Simulation summary

Q: What does DFT-PBEsol give for B2NP (P-4m2, tetragonal) (remark: doubtful: the gap is so narrow that the bands may be inverted)?
A: The mean electron effective mass is 0.23 electron masses.

Task: estimate the DFT-HSE06 result for HfTaNiSi3 (Amm2, orthorhombic).
Answer: formation energy -0.47 eV per atom

Task: estimate the MS2 result for TaAu2Cu (P4mm, tetragonal) (remark: doubtful).
Answer: mean Fermi velocity 4.724 10⁵ m/s

Q: What does r2SCAN+D3(BJ) give for InCl2Br (C2/m, monoclinic) (strained +3% in shear between [010] and [001])?
A: The lowest optical phonon at the zone centre (negative if imaginary) is 56.52 cm⁻¹.

Q: What does DFT-r2SCAN give for CuAu-type CuInS2?
A: The calculated smallest direct gap is 0.323 eV.
Experiment gives CuInS2 (chalcopyrite, I-42d) a band gap of 1.53 eV.

Q: What does HSE06+BSE give for LaBiAl2O6 (Imm2, orthorhombic) (uniaxially strained by +3% along [100], zero transverse strain)?
A: The refractive index at 589 nm with excitons is 2.327.

Q: What does r2SCAN+rVV10+SOC give for TiSeTe (C2/m, monoclinic)?
A: The density of states within about 0.2 eV of the Fermi level is 0.297 states/eV per atom.

Task: estimate the PBEsol+SOC result for V5Cr (P4/mmm, tetragonal) (cell parameters taken from Ta5Cr) (remark: doubtful).
Answer: density of states within about 0.2 eV of the Fermi level 1.872 states/eV per atom, largest spin moment on one atom 2.757 μB and largest orbital moment on one atom, in size 0.026 μB

Q: What does DFT-r2SCAN give for ZrNbVN3 (P-3m1, trigonal)?
A: The volume is 10.4 Å³ per atom.

Q: What does DFT-PBEsol give for Hg4SSe2Te (P-4m2, tetragonal)?
A: The lowest optical phonon at the zone centre (negative if imaginary) is 14.26 cm⁻¹ and the mean lattice thermal conductivity at 300 K with a single isotope of each element is 0.751 W/(m K).

Q: What does r2SCAN+SOC give for Au4Si (Im-3m, cubic)?
A: The density of states within about 0.2 eV of the Fermi level is 0.270 states/eV per atom.

Q: What does DFT-r2SCAN give for DyIrSi3 (I4mm, tetragonal) (+2% [100] uniaxial strain) (remark: doubtful: the cells may be in different spin or electronic states, so their differences needn't come from the stated change)?
A: The volume is 17.3 Å³ per atom.